crystal, space group, system, theory, result
Ba2TiSe4, I4/mmm, -, PBEsol, volume 27.9 A^3/atom
MnFe2Ni, P3m1, "(11-20) surface plane, 3.7 Å thick layer", MEAM (force field), surface energy 2.06 J/m²
Ti4Al3, -, "film, in (0001) orientation,, approximately 11 Å thick, with Si on the outermost Al sites", PBEsol, avg. NN distance rNN 2.640 Å; thickness between the outermost atoms 8.832 Å; dNN between a substituted site and the rest of the film 2.551 Å
TiPd7Cu4, P-3m1, "(10-10) surface plane, 7.4 Å thick layer", r2SCAN+SOC, calculated VBM–CBM gap 0.00 eV